r2SCAN meta-GGA run on tetragonal lead mercury zinc telluride (PbHgZnTe3) [I4mm], under an applied pressure of 1 GPa finished: D(E) averaged from about 0.2 eV below to about 0.2 eV above E_F = 0.463 states/eV per atom
DFT-LDA run on Pb4HgO5 [I4/m] (remark: doubtful) finished: hole eff. mass (directional harmonic avg.) = 0.516 m_e
r2SCAN meta-GGA run on Fe2MnB2 [P4/mbm] (remark: doubtful) finished: wavenumber of the lowest-lying optical phonon at the Brillouin zone centre (negative if imaginary) = 210.9 cm⁻¹
r²SCAN+rVV10 run on orthorhombic intermetallic Zr2TiCo3Cu6 [Fmmm], +1.6% equibiaxial strain in (001) finished: cell volume per atom = 13.0 Å3/atom
DFT (PBEsol) run on tetragonal Mg2ZrTiIr2Zn2 [P-4m2] finished: bulk modulus = 143 GPa
MGGAC run on orthorhombic Cs2MgIBr3 [Immm], under an applied pressure of 1.5 GPa finished: median of the energy distribution of optical transitions = 9.906 eV
HSE06+D3(BJ) run on trigonal Ga7AlTe2Se6 [P3m1], +1% [1-100] uniaxial strain finished: calculated bandgap energy = 1.45 eV
PET-MAD-S 1.6 (machine-learned potential) run on orthorhombic intermetallic Hf4IrZn3 [Pmmm] finished: VRH shear modulus G = 22.70 GPa, modulus of elasticity (Hill average) = 64.32 GPa, polycrystalline Poisson's ratio ν (Hill average) = 0.417, longitudinal sound speed in the polycrystalline material = 3.490 km/s, polycrystalline transverse sound velocity = 1.318 km/s, θ_D from elastic constants = 171.5 K